{"compound": "15R-ZnS", "method": "the study of doping limits (r2SCAN, against HSE06's band edges)", "n-type doping limit below the conduction-band bottom [eV]": 0.197, "p-type doping limit above the valence-band top [eV]": -0.37}
{"compound": "Ag₂MgGeTe₄", "space_group": "I4̄2m", "method": "the study of doping limits (r2SCAN, against HSE06's band edges)", "n-type doping limit below the conduction-band bottom [eV]": 0.366, "p-type doping limit above the valence-band top [eV]": 0.00}
{"compound": "In₂GeTe", "space_group": "I4̄2d", "method": "the study of doping limits (r2SCAN, against HSE06's band edges)", "n-type doping limit below the conduction-band bottom [eV]": -0.53, "p-type doping limit above the valence-band top [eV]": 0.17}
{"compound": "Cu2ZnGeTeSe3", "space_group": "P1", "method": "the study of doping limits (r2SCAN+rVV10, against HSE06's band edges)", "n-type doping limit below the conduction-band bottom [eV]": 0.53, "p-type doping limit above the valence-band top [eV]": -0.03, "lower doping limit [eV]": -0.03}